Simulation summary

Calculations on Y$_{2}$MnGaC (P4/mmm, #123) with DFT (r2SCAN) yield an interband ε$_{2}$ at 0.5 eV of 9.9, an interband ε$_{2}$ at 0.75 eV of 15, an interband ε$_{2}$ at 1 eV of 28, an interband ε$_{2}$ at 1.25 eV of 24, an interband ε$_{2}$ at 1.5 eV of 18 and an interband ε$_{2}$ at 2 eV of 18.
With DFT (r2SCAN), we obtain for CuCr$_{4}$VSe$_{8}$ (F$\bar{4}$3m, #216) an electron DOS effective mass of 2.2 m0, a N$_{C}$ (300 K) of 8.3e+19 cm^-3, an energy of the next same-spin conduction band above the lowest conduction band of 0.09 eV, an energy of the opposite-spin conduction band minimum above the CBM of 0.95 eV, a m$_{h}$* of 0.56 m0 and an effective hole mass for density of states calculations of 2.7 m0.
With DFT (r2SCAN), we obtain for Pd$_{3}$Pt$_{2}$Sb (Cmmm, #65) a Pd 4d orbital occupancy per atom of 9.3, a band center ε_4d − E$_{F}$ of occupied Pd states of -2.81 eV, a Pt 5d orbital occupancy per atom of 9.1, a band center ε_5d − E$_{F}$ of occupied Pt states of -3.07 eV, a Sb 5s orbital occupancy per atom of 1.6 and a band center ε_5s − E$_{F}$ of occupied Sb states of -10.28 eV.
Calculations on GdYAg$_{2}$O$_{4}$ (P$\bar{3}$m1, #164) with DFT (r2SCAN) yield a V/N of 16.9 A^3/atom.